Simulation summary

CrN [I4/mmm], +2% uniaxial strain along [001]
functional: LDA
remark: doubtful
near-Fermi-level density of states (DOS, window half-width ≈ 0.4 eV): 0.777 states/eV per atom